First-principles data

| Crystal | Symmetry | Case | Functional | Remark | Result |
|---|---|---|---|---|---|
| orthorhombic HfTa$_3$Si$_2$ | Fmm2, no. 42 | - | PBEsol | - | mean density of states in a window of roughly ±0.4 eV centred on E$_F$ 0.555 states/eV per atom |
| tetragonal Mg$_2$MnRh$_3$ | P4/mmm, no. 123 | - | PBEsol | - | mean density of states in a window of roughly ±0.4 eV centred on E$_F$ 0.745 states/eV per atom; max. atomic spin moment m$_s$ 3.237 μ_B |
| ZrTiI5Br | Cm | - | PBEsol+SOC | - | mean density of states in a window of roughly ±0.4 eV centred on E$_F$ 0.548 states/eV per atom; maximum on-site orbital magnetic moment (absolute value) 0.040 μ_B |
| monoclinic MnGeSe$_4$ | P2/m, no. 10 | - | r2SCAN | doubtful: it includes the strain energy of another functional's geometry | enthalpy of formation -0.42 eV/atom |
| monoclinic ZrSnS$_4$ | Cm, no. 8 | sheet, layer count 2 | HSE06+D3 | - | IP 7.25 eV |
| monoclinic Sr$_6$Se$_2$TeS$_3$ | Cm, no. 8 | - | r2SCAN+SOC | doubtful: it includes the strain energy of another functional's geometry | enthalpy of formation -2.35 eV/atom |
| tetragonal MgCuP (001) surface | P4/nmm, no. 129 | 6.1-Å-thick slab | r2SCAN | - | γ$_{surf}$ 0.84 J m-2 |
| orthorhombic CaPdCd | Pnma, no. 62 | neutral Ca$_\text{Cd}$ defect, 24 atoms/cell | HSE06 | - | mean density of states in a window of roughly ±0.4 eV centred on E$_F$ 0.367 states/eV per atom |
| CdZn2Se3 | P3m1 | (11-20) surface, 4.1 Å film | r2SCAN | - | IP 6.07 eV |
| tetragonal TiGa (001) surface | I4$_1$/amd, no. 141 | 14.4-Å-thick slab | HSE06 | - | work function 3.73 eV |
| monoclinic InGaSe$_3$ | Cc, no. 9 | - | r2SCAN | - | atomic volume 27.5 Å3/atom |
| Ta2MoN3 | P-6m2 | - | mBEEF | - | mean density of states in a window of roughly ±0.4 eV centred on E$_F$ 0.328 states/eV per atom |
| FrCuCl3 | C2/c | neutral Cu vacancy, 30-atom cell | LDA | - | net spin magnetic moment per cell 2.998 μ_B; max. atomic spin moment m$_s$ 0.430 μ_B |
| orthorhombic La$_2$Pd$_2$SiGe$_3$ | Amm2, no. 38 | - | r2SCAN | - | computed electronic band gap 0.00 eV |
| ZrTiNi4Te6 | Pm | - | r2SCAN+D3(BJ) | - | atomic volume 22.9 Å3/atom |
| monoclinic Co$_4$Ni$_5$Cu | Cm, no. 8 | - | r2SCAN | - | enthalpy of formation 0.03 eV/atom |